First-principles data

SiP2O7 (P63/m), +2% biaxial strain in the (0001) plane, other dimensions held
functional: revTPSS
conduction-band effective mass: 0.53 m₀

Li2HgSiSe3Te (Cm)
functional: DFT (r2SCAN)
conduction-band effective mass: 0.18 m₀

Sc2Sb4O8BrCl (I4/mmm)
functional: DFT (PBEsol)
conduction-band effective mass: 0.24 m₀

ordered Ac2Si0.5Ge0.5I2 (P2/m, #10)
functional: rev-vdW-DF2
remark: doubtful
conduction-band effective mass: 0.32 m₀

Ga<sub>2</sub>SiGeO<sub>6</sub> (P31m, no. 157), external pressure of 3 GPa
functional: mBEEF
conduction-band effective mass: 0.34 m₀

C<sub>8</sub>H<sub>6</sub>CrSe<sub>4</sub> (P-1, no. 2)
functional: hybrid DFT (HSE06)
conduction-band effective mass: 1.40 m₀

Cs2Hg2Br2I3Cl (Pm)
functional: DFT (PBEsol)
conduction-band effective mass: 0.56 m₀

MgK<sub>2</sub>I<sub>4</sub> (Cmmm, no. 65)
functional: DFT (r2SCAN)
conduction-band effective mass: 0.40 m₀